thermal ALD of ZrSi2 on Si-terminated ZrSi2(021) (axes c < a < b) from Zr(CH3)2Cp2, then SiH3CH3, doses: 10 Pa for 2 s then 100 Pa for 10 s, with 5 s purges; a mean-field microkinetic model on optB88-vdW//rev-vdW-DF2 (worse than guessing on published processes) (remark: this model missed its lab check; the model has no sink for the precursor's carbon, so any that stays limits growth; no growth of ZrSi2, with solid C favoured; that may be false, as this functional puts deposition too far uphill); net growth per cycle of silicon at a deposition temperature of 300 °C: 0.00 atoms/nm²; net growth per cycle of zirconium at a deposition temperature of 300 °C: 0.00 atoms/nm²; net growth per cycle of silicon at a deposition temperature of 400 °C: 0.00 atoms/nm²; net growth per cycle of zirconium at a deposition temperature of 400 °C: 0.00 atoms/nm²
thermal ALD of Ti5Si3 on Si/Ti-terminated Ti5Si3(0001) from Ti(CH3)2Cp2, then SiH3Cl, doses: 10 Pa for 2 s then 100 Pa for 10 s, with 5 s purges; a mean-field microkinetic model on rev-vdW-DF2 (worse than guessing on published processes) (remark: this model missed its lab check; the model has no sink for the precursor's carbon, so any that stays limits growth; no growth of Ti5Si3; that may be false, as this functional puts deposition too far uphill); net growth per cycle of silicon at a deposition temperature of 200 °C: 0.00 atoms/nm²; net growth per cycle of titanium at a deposition temperature of 200 °C: 0.00 atoms/nm²
thermal ALD of TiSi2 on Si-terminated C49-TiSi2(021) (axes a < c < b) using Ti(N(CH3)2)4 and SiH2I2 dosed in that order, doses: 10 Pa for 2 s then 100 Pa for 10 s, with 5 s purges; a mean-field microkinetic model on r²SCAN+rVV10//rev-vdW-DF2 (worse than guessing on published processes) (remark: this model missed its lab check; the model has no sink for the precursor's carbon, so any that stays limits growth; some by-products' volatility is assumed; no growth of TiSi2, with solid C favoured; that may be false, as this functional puts deposition too far uphill); net growth per cycle of silicon at a deposition temperature of 100 °C: 0.00 atoms/nm²; net growth per cycle of titanium at a deposition temperature of 100 °C: 0.00 atoms/nm²